{"compound": "Ca5P8", "space_group": "No. 12", "system": "(10-1) slab, terminated by P over P and Ca5P4", "method": "r2SCAN meta-GGA", "specific surface energy [J/m2]": 0.66}